First-principles data

According to DFT (r2SCAN), MnGeP2 (I-42d) has an E_coh of 3.74 eV atom⁻¹. According to r2SCAN+rVV10, Ba3NiTa2O9 (barium nickel tantalate) (P-3m1) has an E_coh of 6.72 eV atom⁻¹. According to DFT (r2SCAN), perovskite YTiO3 (Pnma) has an E_coh of 7.00 eV atom⁻¹. At the r2SCAN+rVV10 level, CuBa2TeO6 (C2/m) shows an E_coh of 4.90 eV atom⁻¹. At the RPA level, MgCu2 (Fd-3m) (on the r2SCAN structure) shows an E_coh of 2.75 eV atom⁻¹. According to r2SCAN+rVV10, Cs4GeP4Se12 (Pca21) has an E_coh of 3.25 eV atom⁻¹. At the DFT (r2SCAN) level, Ba2B10O17 (P-1) shows an E_coh of 6.71 eV atom⁻¹. According to DFT (r2SCAN), Sr2SnS3F2 (Pnma) has an E_coh of 4.61 eV atom⁻¹. According to r2SCAN+rVV10, Sn3ZnCs2Se8 (P212121) has an E_coh of 3.32 eV atom⁻¹. According to DFT (r2SCAN), In(OH)3 (R-3) has an E_coh of 3.93 eV atom⁻¹. According to DFT (r2SCAN), Eu2W3O12 (C2/c) has an E_coh of 6.32 eV atom⁻¹. At the r2SCAN+rVV10 level, cubic perovskite strontium titanate shows an E_coh of 6.61 eV atom⁻¹. At the DFT (r2SCAN) level, o-Ni4B3 shows an E_coh of 5.57 eV atom⁻¹. According to RPA, Ga3Co (P42/mnm) (with r2SCAN cell and atomic positions) has an E_coh of 3.35 eV atom⁻¹. According to DFT (r2SCAN), fluorite-type strontium chloride (Fm-3m) has an E_coh of 4.32 eV atom⁻¹. Measurements on it find a cohesive energy of 4.23 eV per atom (heats of formation). At the RPA level, CuF (copper(I) fluoride) (F-43m) (with r2SCAN cell and atomic positions) shows an E_coh of 2.94 eV atom⁻¹. At the RPA level, gamma-CuTi-type AgZr (with r2SCAN cell and atomic positions) shows an E_coh of 4.46 eV atom⁻¹. At the DFT (r2SCAN) level, franklinite (zinc ferrite) shows an E_coh of 4.81 eV atom⁻¹. At the r2SCAN+rVV10 level, Ni3S4 (trinickel tetrasulfide) (Fd-3m) shows an E_coh of 4.37 eV atom⁻¹. At the r2SCAN+rVV10 level, Zn2CaN2 (P-3m1) shows an E_coh of 3.63 eV atom⁻¹. According to AFQMC, cubic calcium fluoride (with r2SCAN cell and atomic positions) has an E_coh of 5.45 eV atom⁻¹. In the lab, it shows a cohesive energy of 1548 kJ/mol (298 K, enthalpy of atomization at 25 C). At the r2SCAN+rVV10 level, GdPdBi (F-43m) shows an E_coh of 4.78 eV atom⁻¹. According to DFT (r2SCAN), CdI2-type cobalt(II) bromide has an E_coh of 3.10 eV atom⁻¹. In experiments on it, the cohesive energy is 2.99 eV per atom (heats of formation). According to DFT (r2SCAN), cubic cobalt diselenide (Pa-3) has an E_coh of 3.58 eV atom⁻¹. According to r2SCAN+rVV10, filled skutterudite Fe4CeP12 has an E_coh of 4.54 eV atom⁻¹. According to r2SCAN+rVV10, Li2ZrF6 (P-31m) has an E_coh of 5.34 eV atom⁻¹. According to DFT (r2SCAN), CuB2O4 (I-42d) has an E_coh of 6.04 eV atom⁻¹. According to AFQMC, rhombohedral SbI3 (R-3) (on the r2SCAN+rVV10 structure) has an E_coh of 2.13 eV atom⁻¹. As measured, it has a cohesive energy of 1.73 eV per atom (heats of formation). According to AFQMC, rock-salt rubidium fluoride (Fm-3m) (with r2SCAN cell and atomic positions) has an E_coh of 3.76 eV atom⁻¹. As measured, it has a cohesive energy of 169.8 kcal/mol. At the r2SCAN+rVV10 level, CuN3 (I41/a) shows an E_coh of 4.07 eV atom⁻¹. At the DFT (r2SCAN) level, VLaI5O16 (P21/c) shows an E_coh of 3.66 eV atom⁻¹. According to DFT (r2SCAN), HgBaS2 (Pmc21) has an E_coh of 3.48 eV atom⁻¹.